Computed values

We ran PET-MAD-S 1.6 (machine-learned potential) on Hf4AlN3 (hafnium aluminum nitride) (space group P6_3/mmc, #194) and found that its VRH shear modulus G is 121.0 GPa, its Young's modulus (Voigt–Reuss–Hill average) is 296.1 GPa, its elastic constant C11 is 329.7 GPa, its elastic constant C12 is 94.90 GPa, its elastic constant C13 is 121.0 GPa and its elastic constant C33 is 278.3 GPa.
We ran LDA on Zn4SO7 (space group F-43m, #216) and found that its average DOS within approximately ±0.4 eV of the Fermi level is 0.144 states/eV per atom, its VRH shear modulus G is 35.02 GPa, its Young's modulus (Voigt–Reuss–Hill average) is 97.61 GPa, its elastic constant C11 is 174.4 GPa, its elastic constant C12 is 142.6 GPa and its elastic constant C44 is 58.96 GPa.
When hafnium(IV) silicate (HfSiO4) (space group P2, #3) (-0.75% strain applied along the [010] axis) is calculated with r2SCAN, the lattice parameter a is 5.716 Å, the b is 6.109 Å, the cell parameter along the c axis is 9.495 Å, the density ρ is 4.068 g/cm3, the average distance from each atom to its closest neighbor is 1.701 Å and the shortest Si–neighbor distance in the first coordination shell is 1.615 Å. Experiment gives unstrained HfSiO4 (zircon type (hafnon), I41/amd) a density of 6.95 g/cm³ (synthetic).
We ran PBE on Na3NbO8 (sodium niobium oxide) (space group I-42m, #121) (-1% biaxial strain parallel to (001)) and found that its lattice parameter a is 6.153 Å, its cell parameter along the c axis is 8.207 Å, its density ρ is 3.099 g/cm3, its average distance from each atom to its closest neighbor is 1.757 Å, its shortest Na–neighbor distance in the first coordination shell is 2.319 Å and its d_max from Na to its first coordination shell is 2.382 Å.
We ran LDA on SnGeSeTe (space group P4/mmm) and found that its VRH shear modulus G is 37.97 GPa, its Young's modulus (Voigt–Reuss–Hill average) is 93.47 GPa, its elastic constant C11 is 109.5 GPa, its elastic constant C12 is 59.65 GPa, its elastic constant C13 is 6.59 GPa and its elastic constant C33 is 156.4 GPa.
We ran SevenNet-0 (machine-learned potential) on intermetallic TlGaBi2 (space group P4/mmm, #123) and found that its VRH shear modulus G is 3.87 GPa, its Young's modulus (Voigt–Reuss–Hill average) is 11.19 GPa, its elastic constant C11 is 42.27 GPa, its elastic constant C12 is 38.86 GPa, its elastic constant C13 is 29.63 GPa and its elastic constant C33 is 36.71 GPa.
When intermetallic Co2AlNi (space group P-6m2, #187) is calculated with MACE-MPA-0 (machine-learned potential), the mean atomic volume is 12 Å³/atom.
We ran PBEsol on manganese monotelluride (MnTe) (space group P6_3/mmc, #194) (sheared by +1.12% between the [0001] and [11-20] axes) and found that its average distance from each atom to its closest neighbor is 2.769 Å, its shortest Mn–neighbor distance in the first coordination shell is 2.769 Å and its d_max from Mn to its first coordination shell is 3.119 Å.
When zincblende zinc monosulfide (-1.5% biaxial strain parallel to (001)) is calculated with Stillinger-Weber (force field), the strain energy per atom is 2.738 meV per atom and the mean in-plane stress (negative in compression) is -1.597 GPa.
We ran PBE on alpha-Zr (space group P63/mmc) (+1% uniaxial strain along [0001], other dimensions held) and found that its average distance from each atom to its closest neighbor is 3.212 Å, its shortest Zr–neighbor distance in the first coordination shell is 3.212 Å and its d_max from Zr to its first coordination shell is 3.231 Å.
We ran HSE06@PBE on monoclinic zinc tungsten oxide (sheared by +4.5% between the [100] and [010] axes) and found that its computed minimum vertical band gap is 4.729 eV.
When LiLaVO4 (space group P4/nmm) (spins alternating (100) planes) is calculated with PBE, the max. atomic spin moment m_s is 0.535 Bohr magnetons and the energy relative to the solution obtained from ferromagnetic initial spins is 10.41 meV per V atom.